Calculated properties

Crystal, System, Theory, Remark, Result
O vacancy with 2 N in place of 2 O beside it near the interface of amorphous SiO₂ on amorphous InGaZnO₄, 0.7 Å from interface 2 on the amorphous InGaZnO₄ side, TASK, one site in one model; a metastable level in HSE06; its depth differs with its charge; the same calculation in HSE06 missed its lab check, "Et − Ev (-1/-2), a-InGaZnO₄ 1.85 eV"
O vacancy with added S near the amorphous Al₂O₃/amorphous InGaZnO₄ interface, 5.1 Å from interface 1 on the amorphous Al₂O₃ side, HISS, one site in one model; a metastable level in HSE06; the glass itself may hold the carrier; the same calculation in HSE06 missed its lab check, "Et − Ev (+3/+2), a-InGaZnO₄ 0.87 eV"
tin on the gallium site near the interface of a-HfO₂ on a-InGaZnO₄, 1.2 Å from interface 1 on the amorphous InGaZnO₄ side, DFT-HSE06, one site in one model; one charge is only metastable; includes a wider rearrangement of the stack; an unsure charge correction; this method missed its lab check, "Et − Ev (+1/0), a-InGaZnO₄ 4.98 eV; Et − Ev (+1/-1), a-InGaZnO₄ 3.66 eV"